First-principles data

GGA-PBEsol predicts that AcScWO6 (space group P312) has a formation energy of -3.06 eV/atom.
HSE predicts that Ta2CrMn (space group P4/mmm) has a formation energy of 0.41 eV/atom.
GGA-PBEsol predicts that hexagonal Nb6RuAlC4 (space group P-6m2) has a formation energy of -0.55 eV/atom.
GGA-PBEsol gives trigonal SbBP2 (space group P3m1) a formation energy of 0.16 eV/atom.
LAK predicts that tetragonal AgHg2GaO4 (space group I-42m) (remark: doubtful: it includes the strain energy of another functional's geometry) has a formation energy of -0.81 eV/atom.
r²SCAN gives Mg2CoSn (space group P63/mmc) a formation energy of -0.04 eV/atom.
GGA-PBEsol gives rhombohedral TiV2MoO6 (space group R3) a formation energy of -2.35 eV/atom.
r2SCAN+D3(BJ) gives rhombohedral BeHg4S3Te2 (space group R3m) a formation energy of -0.19 eV/atom.
AM05 predicts that tetragonal Pt2CdGa (space group P4/mmm) (remark: doubtful: it includes the strain energy of another functional's geometry) has a formation energy of -0.47 eV/atom.
LDA gives tetragonal B3As2Sb (space group P-4m2) a formation energy of 0.13 eV/atom.
MACE-MPA-0 (machine-learned potential) gives rhombohedral Al5NP3As (space group R3m) a formation energy of -0.58 eV/atom.
Experiment gives CrP (Pnma) a formation enthalpy of -106.7 kJ/mol, or -0.5529 eV/atom (298 K, relative to red phosphorus). HSE predicts that orthorhombic chromium phosphide (space group Cmcm) has a formation energy of 0.21 eV/atom.